DFT results

crystal & space group & method & remark & energy gain of the best antiparallel spin arrangement over parallel alignment in the random phase approximation [meV per magnetic atom] \\
\hline
monoclinic Cr1 F1 O4 S1 & No. 15 & derived from the RPA on the spins' coupling (on r2SCAN+U's orbitals) & - & 5 \\
Fe8O9(OH)6 & Pm & derived from the RPA on the spins' coupling (on r2SCAN+U's orbitals) & - & 172 \\
monoclinic Cu1 O5 Ti2 & No. 15 & derived from the RPA on the spins' coupling (on r2SCAN+U's orbitals) & - & 10 \\
MnTiO3 & R3c & derived from the RPA on the spins' coupling (on r2SCAN+U's orbitals) & - & 19 \\
triclinic lanthanum nickel manganite (La2NiMnO6) & No. 2 & derived from the RPA on the spins' coupling (on r2SCAN+U's orbitals) & - & 61 \\
orthorhombic ferric oxide (Fe2O3) & No. 36 & derived from the RPA on the spins' coupling (on r2SCAN+U's orbitals) & - & 348 \\
rock-salt manganese(II) oxide & No. 225 & derived from the RPA on the spins' coupling (on r2SCAN+U's orbitals) & - & 69 \\
Ni14O13F2 & R-3m & derived from the RPA on the spins' coupling (on r2SCAN+U's orbitals) & - & 106 \\
orthorhombic Li1 O4 V1 Y1 & No. 26 & derived from the RPA on the spins' coupling (on r2SCAN+U's orbitals) & - & 13 \\
MgVO2 & C2/m & derived from the RPA on the spins' coupling (on r2SCAN+U's orbitals) & - & 394 \\
4H-strontium manganite & - & derived from the RPA on the spins' coupling (on r2SCAN+U's orbitals) & - & 104 \\
monoclinic vanadium(III) oxyfluoride (VOF) & No. 4 & derived from the RPA on the spins' coupling (on r2SCAN+U's orbitals) & - & 68 \\
rhombohedral Al1 Fe1 La2 O6 & No. 148 & derived from the RPA on the spins' coupling (on r2SCAN+U's orbitals) & - & 9 \\
orthorhombic Cr1 Cu1 F8 & No. 63 & derived from the RPA on the spins' coupling (on r2SCAN+U's orbitals) & - & 25 \\
trigonal manganese ferrite (MnFe2O4) & No. 156 & derived from the RPA on the spins' coupling (on r2SCAN+U's orbitals) & - & 299 \\
rhombohedral Ca3 Cu1 O6 Os1 & No. 167 & derived from the RPA on the spins' coupling (on r2SCAN+U's orbitals) & - & 11 \\
monoclinic Ba1 Mo2 O16 P4 & No. 14 & derived from the RPA on the spins' coupling (on r2SCAN+U's orbitals) & too small to rank the orders & 1 \\
orthorhombic cobalt trifluoride (CoF3) & No. 65 & derived from the RPA on the spins' coupling (on r2SCAN+U's orbitals) & - & 170 \\
trigonal Cr2 Mn1 O8 & No. 147 & derived from the RPA on the spins' coupling (on r2SCAN+U's orbitals) & too small to rank the orders & 0.0 \\
tetragonal ordered Sr0.25Ca0.75CrO2 & No. 123 & derived from the RPA on the spins' coupling (on r2SCAN+U's orbitals) & - & 335 \\
NiFe3O5F & P21 & derived from the RPA on the spins' coupling (on r2SCAN+U's orbitals) & - & 198 \\
spessartine (Mn3Al2Si3O12) & - & derived from the RPA on the spins' coupling (on r2SCAN+U's orbitals) & too small to rank the orders & 3 \\
orthorhombic Mg5 O8 V3 & No. 38 & derived from the RPA on the spins' coupling (on r2SCAN+U's orbitals) & - & 198 \\